Simulation summary

When the (11-20) surface of NaBiS2 [R-3m] (16.1 Å film) is calculated with r2SCAN meta-GGA, the conduction band minimum below the vacuum level is 3.1 eV.
We ran DFT (PBE) on the (110) face of cubic CdS [F-43m, #216] (4.2 Å thin film) and found that its conduction band minimum below the vacuum level is 3.9 eV. As measured, CdS (P63mc) has an electron affinity of 4.6 eV.
We ran HSE06@PBE on the (11-20) face of rhombohedral MgO2Zn [R-3m, #166] (8.9 Å thin film) and found that its conduction band minimum below the vacuum level is 3.2 eV.
When the (0001) face of quartz (O2Si) [P3121, #152] (12.7 Å thin film) is calculated with r2SCAN meta-GGA, the conduction band minimum below the vacuum level is 4.3 eV. As measured, O2Si (amorphous) has an electron affinity of 0.9 eV (298 K).
When the (100) face of tetragonal Al2As3In [I-4m2, #119] (6.1 Å thin film) is calculated with DFT-LDA, the conduction band minimum below the vacuum level is 5.1 eV.
When a 2D sheet of orthorhombic HO2Sc [Cmc21, #36] (1L) is calculated with vdW-DF-cx, the conduction band minimum below the vacuum level is 1.0 eV.
When the (110) face of 3C-AlN (18.6 Å thin film) is calculated with HSE06 hybrid DFT, the conduction band minimum below the vacuum level is 2.3 eV. In experiments on AlN (phase not stated), the electron affinity is 1.9 eV (clean surface, approximate).
We ran DFT (PBEsol) on the (10-10) face of 6H-SZn (10.9 Å thin film) and found that its conduction band minimum below the vacuum level is 4.2 eV. Experiment gives SZn (phase not stated) an electron affinity of 3.9 eV (300 K).
When the (11-20) face of rhombohedral BGaP2 [R3m, #160] (7.0 Å thin film) is calculated with DFT (PBE), the conduction band minimum below the vacuum level is 4.6 eV.
We ran DFT-LDA on the (110) face of zinc-blende InP (8.4 Å thin film) and found that its conduction band minimum below the vacuum level is 4.3 eV. Measurements on it find an electron affinity of 4.38 eV (single crystal, (110) face, photoelectric threshold minus gap).
We ran DFT-LDA on a sheet of 1T-SnSe2 [P-3m1] (2 layers) and found that its conduction band minimum below the vacuum level is 5.5 eV. As measured, SnSe2 (P-3m1) has an electron affinity of 5.18 eV (n-type).
When the (10-10) face of hexagonal AlInO3 [P63/mmc, #194] (5.6 Å thin film) is calculated with DFT (PBEsol), the conduction band minimum below the vacuum level is 4.5 eV.
We ran DFT (PBE) on the (0001) face of quartz-type GeO2 (5.8 Å thin film) and found that its conduction band minimum below the vacuum level is 6.3 eV.
When a sheet of MnBi2Te4 [R-3m] (2 layers) is calculated with optB88-vdW, the conduction band minimum below the vacuum level is 4.1 eV.
We ran DFT (PBE) on a 2D sheet of monoclinic PtS4Sn [C2/m, #12] (N = 3 layers) and found that its conduction band minimum below the vacuum level is 5.2 eV.
We ran PBE0@PBE on a 2D sheet of B6C3SSe2 (remark: doubtful) and found that its conduction band minimum below the vacuum level is 2.9 eV.